Calculated properties

Formula  Case  Method  Remark  Defect-induced band shift in cation layer 7 with respect to the Fermi level [eV]  Defect-induced band shift in cation layer 8 with respect to the Fermi level [eV]
a shorted capacitor of wurtzite Al0.67Sc0.33N (0001) between Ti-ended TiN(111) electrodes  8 cation planes thick, ordered alloy with zigzag chains of the rarer cation, rock-salt TiN strained to fit the film, abrupt single-domain model, polarized from bottom to top, with one added N atom in the bottom electrode, one per 55 Å², neutral cell, planes counted from the interface that the polarization points away from  r²SCAN+rVV10  not checked against measurements; the electrode is strained by up to 5.6%; an electrode reconstructed; the added atom left the layer that it was put in  0.00  0.02